an isolated pair of neutral Sc and Kr atoms, lowest electronic state found, head-on collision, by centre-of-mass energy | scalar-relativistic Hartree-Fock (remark: not checked against measurements) | distance of closest approach (at 1 eV): 2.627 Å | distance of closest approach (at 3 eV): 2.171 Å | distance of closest approach (at 10 eV): 1.785 Å | distance of closest approach (at 30 eV): 1.448 Å | distance of closest approach (at 100 eV): 1.090 Å | distance of closest approach (at 300 eV): 0.814 Å
isolated system of two neutral nitrogen atoms, lowest electronic state found, head-on collision, by centre-of-mass energy | scalar-relativistic PBE0 (remark: not checked against measurements) | distance of closest approach (at 1000 eV): 0.2187 Å | distance of closest approach (at 3000 eV): 0.1189 Å
free pair of neutral iron and zirconium atoms, lowest electronic state found, head-on collision, by centre-of-mass energy | scalar-relativistic LDA (remark: not checked against measurements) | distance of closest approach (at 1 eV): 1.423 Å | distance of closest approach (at 3 eV): 1.391 Å | distance of closest approach (at 10 eV): 1.309 Å | distance of closest approach (at 30 eV): 1.177 Å | distance of closest approach (at 100 eV): 0.981 Å | distance of closest approach (at 300 eV): 0.791 Å
free pair of neutral calcium and rubidium atoms, lowest electronic state found, head-on collision, by centre-of-mass energy | scalar-relativistic CCSD(T) (remark: not checked against measurements) | distance of closest approach (at 1 eV): 2.990 Å | distance of closest approach (at 3 eV): 2.396 Å | distance of closest approach (at 10 eV): 1.854 Å | distance of closest approach (at 30 eV): 1.470 Å | distance of closest approach (at 100 eV): 1.102 Å | distance of closest approach (at 300 eV): 0.817 Å
free pair of neutral phosphorus and iridium atoms, lowest electronic state found, head-on collision, by centre-of-mass energy | scalar-relativistic r2SCAN (remark: not checked against measurements) | distance of closest approach (at 1000 eV): 0.580 Å | distance of closest approach (at 3000 eV): 0.4082 Å
free pair of neutral silicon and chromium atoms, lowest electronic state found, head-on collision, by centre-of-mass energy | scalar-relativistic r2SCAN (remark: not checked against measurements) | distance of closest approach (at 1000 eV): 0.4431 Å | distance of closest approach (at 3000 eV): 0.2914 Å
an isolated pair of neutral K and I atoms, lowest electronic state found, head-on collision, by centre-of-mass energy | scalar-relativistic r2SCAN (remark: not checked against measurements) | distance of closest approach (at 1 eV): 2.149 Å | distance of closest approach (at 3 eV): 2.045 Å | distance of closest approach (at 10 eV): 1.817 Å | distance of closest approach (at 30 eV): 1.511 Å | distance of closest approach (at 100 eV): 1.170 Å | distance of closest approach (at 300 eV): 0.869 Å
free pair of neutral hydrogen and germanium atoms, lowest electronic state found, head-on collision, by centre-of-mass energy | scalar-relativistic CCSD(T) (remark: not checked against measurements) | distance of closest approach (at 1 eV): 1.086 Å | distance of closest approach (at 3 eV): 1.014 Å | distance of closest approach (at 10 eV): 0.865 Å | distance of closest approach (at 30 eV): 0.671 Å | distance of closest approach (at 100 eV): 0.4435 Å | distance of closest approach (at 300 eV): 0.2884 Å
free pair of neutral gallium and xenon atoms, lowest electronic state found, head-on collision, by centre-of-mass energy | scalar-relativistic ωB97M-V (remark: not checked against measurements) | distance of closest approach (at 1 eV): 2.505 Å | distance of closest approach (at 3 eV): 2.174 Å | distance of closest approach (at 10 eV): 1.807 Å | distance of closest approach (at 30 eV): 1.486 Å | distance of closest approach (at 100 eV): 1.155 Å | distance of closest approach (at 300 eV): 0.901 Å
free pair of neutral vanadium and gold atoms, lowest electronic state found, head-on collision, by centre-of-mass energy | scalar-relativistic r2SCAN (remark: not checked against measurements; r2SCAN's free V atom has a configuration that isn't the lowest in CCSD(T)) | distance of closest approach (at 1 eV): 1.839 Å | distance of closest approach (at 3 eV): 1.750 Å | distance of closest approach (at 10 eV): 1.575 Å | distance of closest approach (at 30 eV): 1.355 Å | distance of closest approach (at 100 eV): 1.093 Å
an isolated pair of neutral Be and Xe atoms, lowest electronic state found, head-on collision, by centre-of-mass energy | scalar-relativistic Hartree-Fock (remark: not checked against measurements) | distance of closest approach (at 1000 eV): 0.383 Å | distance of closest approach (at 3000 eV): 0.2371 Å
free pair of neutral strontium and tantalum atoms, lowest electronic state found, head-on collision, by centre-of-mass energy | scalar-relativistic MP2 (remark: not checked against measurements) | distance of closest approach (at 300 eV): 0.936 Å | distance of closest approach (at 1000 eV): 0.692 Å